Task: estimate the DFT (PBEsol) result for the band of the O-H stretch of weakly hydrogen-bonded OH bonded to Si (2 modes per cell) at the reacting site before the step O-HfCl3* + H2O2 → O-HfCl2(OOH)* + HCl (earlier: HfCl4 binds at O-H and loses Cl as HCl) on α-cristobalite SiO2(101) with 4.9 single silanols per nm² (1.6 nm² cell) (remark: such values missed their lab check in r2SCAN+rVV10).
Answer: harmonic freq. (intensity-weighted avg.) 3598 cm-1

Q: What does RPBE at r²SCAN's lattice give for a complex of Ti replacing Hf and N replacing O in ferroelectric orthorhombic HfO₂ (charge +3, at a 3-fold site of O, C1 symmetry, local vibrational mode: the only one) (remark: its lab check passed, but had no case like this; the structure may be metastable in r2SCAN)?
A: The harm. freq. is 921 cm-1.

Task: estimate the DFT (PBEsol) result for the band of the Hf-N stretch of NH bonded to Hf and Si (one mode per cell) at the reacting site after the step N-H* + HfCl4 → N-HfCl3* + HCl on Si(100)-(2×1) with 0.5 ML NH₂ and 0.5 ML H (one of each on every dimer, NH₂ all on one side of the row) (cell covering 1.2 square nanometres) (remark: the product may have lower forms).
Answer: harm. freq. 582 cm-1

Task: estimate the r²SCAN+rVV10 result for the band of the rock of CH3 bonded to N (the 3rd highest in wavenumber of 3 such; 4 modes per cell) at the reacting site before the step N-Hf(NH2)(NMe2)2* + NH3 → N-Hf(NH2)2(NMe2)* + HNMe2 (earlier: Hf(NMe2)4 binds at N-H and loses NMe2 as HNMe2, then NH3 replaces the grafted group's NMe2 with NH2, releasing HNMe2) on β-Si₃N₄(0001) with surface densities of 6.0 nm⁻² for NH₂ and 6.0 nm⁻² for NH (cell covering 1.5 square nanometres) (remark: such values missed their lab check in r2SCAN+rVV10).
Answer: harmonic freq. (intensity-weighted avg.) 1078 cm-1 and harmonic vibrational frequency upon H-to-D isotopic substitution 830 cm-1